the reaction AlCl4* → AlCl3* + Cl* on Al-terminated RuAl(100)
functional: RPBE//rev-vdW-DF2
remark: this method puts whole depositions too far uphill
ΔE_rxn (species adsorbed separately): -0.18 eV

the reaction NH2* → NH* + H* on Al/Co-terminated CoAl(110)
functional: rev-vdW-DF2
remark: not checked against measurements
ΔE_rxn (species adsorbed separately): -0.62 eV

bare ruthenium(0001), reaction [C2H5O]* + Hf(NMe2)4 → NMe2* + [C2H5O]Hf(NMe2)3 (Hf(NMe2)4 = tetrakis(dimethylamido)hafnium) at a full inhibitor layer of ethanol (bound by EtOH → C2H5O* + ½ H2; 5.7 per nm²), less one molecule per cell,, 1.57 nm² cell
functional: rev-vdW-DF2//r²SCAN+rVV10
remark: not checked against measurements
reaction energy to the adsorbed products, relative to the separated reactants: -0.07 eV

amorphous TiO2 surface with an OH density of 4.1 nm⁻², reaction [C2H5O]* + Ru(tmm)(CO)3 → [C2H5O]Ru(tmm)(CO)2* + CO (Ru(tmm)(CO)3 = tricarbonyl(trimethylenemethane)ruthenium) at a full inhibitor layer of ethanol (bound by EtOH + OH* → C2H5O* + H2O; 4.1 per nm²), 1.46 nm² cell
functional: HSE06-D3(BJ)//r²SCAN+rVV10
remark: not checked against measurements; one patch of a glass that a learned potential made; the separated products may be too high
reaction energy from the separated reactants to the separated products: 0.71 eV

amorphous SiO2 surface with an OH density of 4.1 nm⁻², reaction O-[C3H9Si]* + Hf(MeCp)2Me2 → O-Hf(MeCp)2Me* + [C3H9Si]Me (Hf(MeCp)2Me2 = dimethylbis(methylcyclopentadienyl)hafnium) at a full inhibitor layer of (dimethylamino)trimethylsilane (bound by SiMe3(NMe2) + H* → SiC3H9* + C2H7N; 2.8 per nm²), 1.45 nm² cell
functional: optB88-vdW//r²SCAN+rVV10
remark: not checked against measurements; one patch of a glass that a learned potential made; the slab has a lower form
reaction energy to the adsorbed products, relative to the separated reactants: -0.39 eV
reaction energy from the separated reactants to the separated products: -0.80 eV

*CH3CH2O → *CH3CHO + *H over Rh(111)
functional: r²SCAN+rVV10//rev-vdW-DF2
remark: not checked against measurements; the slab's lower magnetic state isn't used
ΔE_rxn (species adsorbed separately): -0.23 eV

2×1-reconstructed Si(001) with rebonded SB steps, otherwise H-terminated, reaction SnCl4(g) → SnCl3* + Cl* (dissociative adsorption) at two neighbouring rebonded atoms at a step's foot (bare Si and bare Si), 4.73 nm² cell
functional: ωB97M-V//r²SCAN+rVV10
remark: not checked against measurements
reaction energy from separated reactants to product: -3.88 eV

the reaction SiH3Cl* → SiH2Cl* + H* on Si-terminated TaSi2(10-12)
functional: r²SCAN+rVV10//rev-vdW-DF2
remark: not checked against measurements
ΔE_rxn (species adsorbed separately): -0.50 eV

amorphous hydrogenated silicon carbonitride (a-SiCN:H) containing 39 at.% hydrogen (Si36N22C28H54 model), reaction Si-CH3 + H2S → Si-SH + CH4 of one molecule with one Si-CH3 bond, at one 1.87 Å bond picked for a low product, with the attacked Si bonded to 2 N and 2 C, and the leaving C to 3 H and 1 Si at angles of 109°, 110° and 114° to the bond
functional: PBE0-D3(BJ) on r²SCAN+rVV10 geometries
remark: the same calculation in r2SCAN+rVV10 missed its lab check on reaction energies; the glass is a bond-switching model
overall reaction energy from the separated molecule and glass to the reacted glass and gaseous by-product (negative if exothermic): -1.07 eV

amorphous HfO2 surface with an OH density of 6.7 nm⁻², reaction [C5H7O2]* + MoCl5 → Cl* + [C5H7O2]MoCl4* at a full inhibitor layer of acetylacetone (enol) (bound by Hacac + OH* → C5H7O2* + H2O; 3.3 per nm²), less one molecule per cell,, 1.19 nm² cell
functional: rev-vdW-DF2//r²SCAN+rVV10
remark: not checked against measurements; one patch of a glass that a learned potential made
reaction energy to the adsorbed products, relative to the separated reactants: -0.12 eV

Ge(110)-H surface, reaction SiH2(g) + H* → SiH3* (insertion in a surface bond) at a surface Ge atom, 1.36 nm² cell
functional: ωB97M-V//r²SCAN+rVV10 with a CCSD(T) cluster correction
remark: not checked against measurements; a structure isn't fully relaxed
reaction energy from separated reactants to product: -2.82 eV

GaN (10-10) (clean, 1 In in nearest like top-layer site not bonded to reaction site), reaction NH3(g) → NH2* + H* (dissociative adsorption; NH2 goes to the Ga atom and H to the N atom) at two bonded surface atoms (bare Ga and bare N), 1.32 nm² cell
functional: ωB97M-V//r²SCAN+rVV10
remark: not checked against measurements
reaction energy from separated reactants to product: -2.68 eV

SiH2Cl* dissociation to SiHCl* and H* on Mo/Si-terminated t-MoSi2(110)
functional: RPBE//rev-vdW-DF2
remark: not checked against measurements
ΔE_rxn (species adsorbed separately): -0.09 eV

reaction Ti(cyclo[CCHCHCHCH])(N(CH3)2)3* → Ti(N(CH3)2)3* + cyclo[CCHCHCHCH]* on Al-terminated γ-TiAl(110)
functional: r²SCAN+rVV10//rev-vdW-DF2
remark: this method puts whole depositions too far uphill; the slab's lower magnetic state isn't used
ΔE_rxn (species adsorbed separately): -0.64 eV

reaction Al(CH3CH(CH2)CH3)2(N(CH3)2)* → Al(CH3CH(CH2)CH3)2* + N(CH3)2* on Al-terminated Al3Ta(110)
functional: RPBE//rev-vdW-DF2
remark: this method puts whole depositions too far uphill
ΔE_rxn (species adsorbed separately): -0.04 eV

reaction CHC* + O* → C2* + OH* on the Co(0001) surface
functional: RPBE//rev-vdW-DF2
remark: not checked against measurements
ΔE_rxn (species adsorbed separately): 0.77 eV